First-principles data

derived from diffusion Monte Carlo on cohesion (with LDA's fixed nodes) and from the RPA on formation and cohesion (on r2SCAN's orbitals) predicts that BeF2 (I-42d) has a shortfall of the RPA's cohesive energy of 0.27 eV per atom.

a learned potential, on a structure that the potential relaxed and DFT didn't predicts that Ba3P2 (R-3c) has a volume by a learned potential, on a structure that it relaxed and DFT didn't of 40.27 Å³ per atom, a formation energy by a learned potential, on a structure that it relaxed and DFT didn't of -1.143 eV per atom and an energy above rivals by a learned potential, on a structure that it relaxed and DFT didn't of 58 meV per atom. As measured, Ba3P2 (phase not stated) has a formation enthalpy of -118 kcal/mol (298 K).

r2SCAN gives Ti3Ga2 (I4/mmm) a volume of 16.0 Å³/atom.

r2SCAN gives orthorhombic BaPbO3 a density of 8.26 g/cm³, an energy above competing phases of -30 meV/atom and a cohesive energy of 4.59 eV/atom. In the lab, BaPbO3 (perovskite type) shows a density of 8.352 g/cm³ (X-ray cell volume).

r2SCAN predicts that YHfGe2N5 (Pnma) has a calculated least direct gap of 1.72 eV.

r2SCAN predicts that Cm6NiSb2 (Immm) has a volume of 28.0 Å³/atom.

r2SCAN+rVV10 predicts that In2SbTe2 (P-3m1) has a density of 6.66 g/cm³, an energy above competing phases of 176 meV/atom, a cohesive energy of 2.79 eV/atom and a states at Fermi level of 0.51 per eV per atom.

r2SCAN gives Sc2VN3 (C2/m) a shear modulus of 163 GPa and a Young's modulus of 394 GPa.

r2SCAN+U+rVV10 predicts that V3O7 (P21/m) has a bulk modulus of 44 GPa.

r2SCAN+U gives DyCrGeO5 (Pbam) (remark: 4f levels left out) a calculated least direct gap of 3.47 eV.

r2SCAN gives NbCu2 (P6/mmm) a formation energy of -0.02 eV/atom.

r2SCAN+rVV10 predicts that ScSbN (C2/m) (non-spin-polarized) has a density of 5.45 g/cm³, a cohesive energy of 5.19 eV/atom and a states at Fermi level of 0.198 per eV per atom.

r2SCAN+U gives MgCrW2O8 (Cmmm) a volume of 10.8 Å³/atom.

r2SCAN gives K3OsNb2O9 (Cmcm) a volume of 12.4 Å³/atom.

r2SCAN gives Co2SiO4 (Fddd) a density of 4.84 g/cm³, an energy above competing phases of 117 meV/atom and a cohesive energy of 5.50 eV/atom. In experiments on Co2SiO4 (olivine, Pnma), the density is 4.706 g/cm³ (single crystal, 298 K).

r2SCAN predicts that Sr3Y2Si3 (Pc) (remark: the magnetic order is undecided) has a largest atomic moment of 0.17 μB, a magnetisation of 0.02 T, a size of the spin polarisation at Fermi level of 52 % and a lead of parallel spins over the best other order of 0.0 meV per magnetic atom.